alpha-Bi2O3 (space group P21/c), (10-1) surface, ending in Bi (out of BiO) over O (out of BiO) and Bi, from the bulk band edges / hybrid DFT (HSE06) / ionization potential (IP): 5.35 eV
CrO (space group Cccm), (110) surface, ending in half a plane of Cr over CrO2, from the bulk band edges / hybrid DFT (HSE06) / ionization potential (IP): 4.65 eV
AlFeMgO4 (space group P4_122), (001) surface, outermost layer a half-occupied layer of Mg, subsurface O, from the bulk band edges / r2SCAN+U / ionization potential (IP): 5.86 eV
ZnSiAsP (space group I2_12_12_1), (001) surface, outermost layer a half-occupied layer of As, subsurface ZnSi, from the bulk band edges / DFT (r2SCAN) / ionization potential (IP): 5.60 eV
RhGaO3 (space group R-3), (01-12) surface, outermost layer 2 O, subsurface Ga, from the bulk band edges / DFT (r2SCAN) / ionization potential (IP): 5.46 eV
Ga2Ag2Te3Se (space group C2), (001) surface, outermost layer Te, subsurface Ga, from the bulk band edges / r2SCAN+rVV10 / ionization potential (IP): 5.30 eV
defect chalcopyrite zinc aluminum selenide, (110) surface, outermost layer a half-occupied layer of AlSe2, subsurface ZnAlSe2, from the bulk band edges / hybrid DFT (HSE06) / ionization potential (IP): 7.27 eV
La2Te4O11 (space group C2/c), (101) surface, outermost layer Te, subsurface O, from the bulk band edges / hybrid DFT (HSE06) / ionization potential (IP): 6.32 eV